Computed values

When the first transition state in the aqueous cleavage of the Si-Si bond of SiF3-SiF3 (a cluster model of silicon) by HF (3 further explicit waters, etchant at 1 mol/L, associative path; at this point: Si-F forms and H transfer) is calculated with B3LYP-D4/C-PCM, the Si-Si distance (bond to the leaving group) is 2.293 Å, the magnitude of the imaginary frequency is 170 cm-1, the Si-F distance (forming bond) is 2.333 Å and the angle between the forming bond and the bond to the leaving group is 70 degrees.

When the SiH(SiH₃)F-SiH₃ silicon model cluster at the second transition state of aqueous ClO⁻ oxidation of its Si-Si bond (3 further explicit waters, etchant at 1 mol/L, multistep oxidation; at this point: Si-O forms, Si-Si breaks and O-Cl breaks) is calculated with B3LYP-D4/C-PCM, the Si-Si distance (bond to the leaving group) is 2.456 Å and the magnitude of the imaginary frequency is 401 cm-1.

We ran B3LYP-D4/C-PCM on the first intermediate in the aqueous oxidation of the Si-Si bond of SiH2(NH2)-SiH3 (a cluster model of silicon-rich nitride) by HO2⁻ (3 further explicit waters, etchant at 1 mol/L, multistep oxidation; at this point: with the bond whole) and found that its Si-Si distance (bond to the leaving group) is 2.345 Å.

We ran B3LYP-D4/C-PCM on the first transition state in the aqueous cleavage of the Si-Si bond of SiH3-SiH3 (a cluster model of silicon) by water (4 further explicit waters, in pure water, associative path; at this point: Si-O forms and 2 H transfers) and found that its Si-Si distance (bond to the leaving group) is 2.350 Å, its magnitude of the imaginary frequency is 696 cm-1, its Si-O distance (forming bond) is 2.006 Å and its angle between the forming bond and the bond to the leaving group is 90 degrees.

We ran B3LYP-D4/C-PCM on the third transition state in the aqueous cleavage of the Si-Si bond of SiF-Si across the dimer of a nine-atom cage cut from Si(100) and capped with H (a cluster model of silicon) by water (3 further explicit waters, in pure water, associative path; at this point: 2 H transfers) and found that its Si-Si distance (bond to the leaving group) is 3.941 Å and its magnitude of the imaginary frequency is 966 cm-1.

When the first intermediate in the aqueous cleavage of the Si-Si bond of Si(OH)3-Si(OH)3 (a cluster model of silicon) by F⁻ (3 further explicit waters, etchant at 1 mol/L, associative path; at this point: adduct) is calculated with B3LYP-D4/C-PCM, the Si-Si distance (bond to the leaving group) is 2.359 Å, the Si-F distance (new bond) is 1.818 Å and the angle between the new bond and the bond to the leaving group is 87 degrees.

We ran B3LYP-D4/C-PCM on the second transition state in the aqueous oxidation of the Si-Si bond of SiH(OH)-Si on an edge of a ten-atom cage cut from silicon and capped with H, as on a (100) face (a cluster model of silicon) by H2O2 with NH3 (3 further explicit waters, etchant at 1 mol/L, its parts already together, multistep oxidation; at this point: Si-O forms, Si-Si breaks, O-O breaks and H transfer) and found that its Si-Si distance (bond to the leaving group) is 2.499 Å and its magnitude of the imaginary frequency is 285 cm-1.

We ran B3LYP-D4/C-PCM on the first transition state of F⁻-induced aqueous scission of the Si-Si bond in Si(OH)₃-SiH(SiH₃)₂, a silicon cluster model (3 further explicit waters, etchant at 1 mol/L, associative path; at this point: Si-F forms) and found that its Si-Si distance (bond to the leaving group) is 2.334 Å, its magnitude of the imaginary frequency is 133 cm-1, its Si-F distance (forming bond) is 2.208 Å and its angle between the forming bond and the bond to the leaving group is 76 degrees.

When silicon cluster Si(OH)₃-SiH₂SiH₃, first transition state of aqueous Si-Si bond oxidation by HO₂⁻ (3 further explicit waters, etchant at 1 mol/L, multistep oxidation; at this point: Si-O forms) is calculated with B3LYP-D4/C-PCM, the Si-Si distance (bond to the leaving group) is 2.335 Å, the magnitude of the imaginary frequency is 129 cm-1, the Si-O distance (forming bond) is 2.379 Å and the angle between the forming bond and the bond to the leaving group is 75 degrees.